DFT results

Compound, Theory, Remark, Computed Eg (Tauc) [eV], Optical constant n at 633 nm
Si0.92Mg0.08O1.92 glass, r2SCAN with HSE06's shift, a learned potential made the glass, 7.344, 1.484
Hf0.49Zr0.35Si0.16O2 glass, r2SCAN with HSE06's shift, a learned potential made the glass, 5.330, 2.046
amorphous Ti54Ba24Nb22 oxide, r2SCAN with HSE06's shift, a learned potential made the glass, 4.295, 2.137
"silicon aluminum oxynitride glass (Al/(Si+Al) = 0.25, N/(N+O) = 0.71)", r2SCAN with HSE06's shift, a learned potential made the glass, 4.946, 1.898
"hafnium zirconium aluminum barium oxynitride glass (Zr/(Hf+Zr+Al+Ba) = 0.26, Al/(Hf+Zr+Al+Ba) = 0.13, Ba/(Hf+Zr+Al+Ba) = 0.08, N/(N+O) = 0.28)", r2SCAN with HSE06's shift, a learned potential made the glass, 3.729, 2.234
"silicon strontium aluminum oxynitride glass (Sr/(Si+Sr+Al) = 0.21, Al/(Si+Sr+Al) = 0.09, N/(N+O) = 0.51)", r2SCAN with HSE06's shift, a learned potential made the glass, 4.723, 1.801
"aluminum boron oxynitride glass (B/(Al+B) = 0.29, N/(N+O) = 0.23)", r2SCAN with HSE06's shift, a learned potential made the glass, 5.445, 1.722
"hafnium lanthanum aluminum oxynitride glass (La/(Hf+La+Al) = 0.38, Al/(Hf+La+Al) = 0.19, N/(N+O) = 0.26)", r2SCAN with HSE06's shift, a learned potential made the glass, 3.812, 2.171